Compound & Space group & System & Theory & Remark & Result \\
\hline
monoclinic (P21/c) HfO2 with Al on 12.5% of the cation sites, Ce on 6.25% of the cation sites and compensating vacancies on 3.12% of the O sites & - & stress-free, one quasi-random Hf26Al4Ce2O62 cell & HSE06 & - & average low-frequency dielectric constant at constant strain 18.0; smallest principal static relative permittivity, strain-clamped 15.9; middle principal static relative permittivity at fixed strain 18.1; largest principal static dielectric constant at fixed strain 20.1 \\
c-boron nitride & - & C_B defect, charge 0, spin 1/2, about C3v symmetry, nucleus: N with 3 B at 1.49 Å, 2.04 Å from the atom with the most spin & HSE06 & this charge is never the stable one & p-orbital spin population in the atom's PAW sphere 0.135 electrons \\
diamond cubic silicon & Fd-3m, No. 227 & (H_i–O_i) defect complex, total magnetic moment 0 μB for q = +1 and 1 μB for q = 0 & HSE06 & one charge is never the lowest (negative U); from an extrapolated curve; such barriers missed their lab check, and real ones can be far lower & classical activation energy for electron capture at charge +1, from the CC diagram 0.12 eV; classical barrier for hole capture at charge state 0 (configuration-coordinate diagram) 1.13 eV \\
amorphous Ga2O3 & - & O atom (bonded to 3 Ga; 2.96 Å from the defect) (the higher in coupling of 2 such) at an O vacancy (charge 0; the missing O was bonded to 3 Ga; nearest metals Ga at 1.3 Å, Ga at 1.7 Å, Ga at 3.0 Å, Ga at 3.2 Å and Ga at 3.3 Å) & r²SCAN & such values missed their lab check; a learned potential made the glass; includes a lasting rearrangement of the glass & ¹⁷O C_Q 5.81 MHz; EFG tensor asymmetry 0.64 \\